Computed values

Within optB86b-vdW on r2SCAN geometries, lithium diffusion via vacancies in cubic niobium carbide (NbC) (space group Fm-3m, cubic) (on the Nb sublattice, in a pair with one Nb vacancy) (remark: not checked against measurements; may not be converged with the cell's size) is found to have an impurity–vacancy binding energy (positive if attractive) of -0.26 eV. Molybdenum diffusion via vacancies in cubic hafnium carbide (HfC) (space group Fm-3m, cubic) (on the Hf sublattice, in a pair with one Hf vacancy) was studied in optB86b-vdW on r2SCAN geometries (remark: not checked against measurements), where its impurity–vacancy binding energy (positive if attractive) equals 0.73 eV. Al migration by the vacancy mechanism in ZrSi2 (space group Cmcm) (on Si's site, paired with a vacancy of Si, axes c < a < b) was studied in PBEsol on r2SCAN geometries (remark: not checked against measurements), where its impurity–vacancy binding energy (positive if attractive) equals -0.08 eV. Cadmium diffusion via vacancies in cubic Ru-Al compound RuAl (space group Pm-3m, cubic) (on the Ru sublattice, in a pair with one Ru vacancy) was studied in optB86b-vdW on r2SCAN geometries (remark: not checked against measurements), where its impurity–vacancy binding energy (positive if attractive) equals 0.21 eV. Beryllium diffusion via vacancies in cubic Ni-Al compound NiAl (space group Pm-3m, cubic) (on the Al sublattice, in a pair with one Al vacancy) was studied in PBEsol on r2SCAN geometries (remark: not checked against measurements; in the lowest pair an atom of Ni has filled the Al vacancy and left its own site empty), where its impurity–vacancy binding energy (positive if attractive) equals 0.01 eV. Within r²SCAN, Li migration by the vacancy mechanism in NbSi2 (space group P6222) (on Si's site, paired with a vacancy of Si) (remark: not checked against measurements) is found to have an impurity–vacancy binding energy (positive if attractive) of 0.11 eV. Within r²SCAN, rhodium diffusion via vacancies in tetragonal Ru-Al compound Ru<sub>2</sub>Al<sub>3</sub> (space group I4/mmm, tetragonal) (begun from Rh on an Al site and an Al vacancy, lowest pair configuration with Rh relocated to an Ru site) (remark: not checked against measurements; the host rearranges differently round the pair and the lone vacancy) is found to have an impurity–vacancy binding energy (positive if attractive) of 0.79 eV. Au migration by the vacancy mechanism in Ta2AlC (space group P63/mmc) (on Al's site, paired with a vacancy of Al) was studied in r²SCAN (remark: not checked against measurements), where its impurity–vacancy binding energy (positive if attractive) equals -0.12 eV.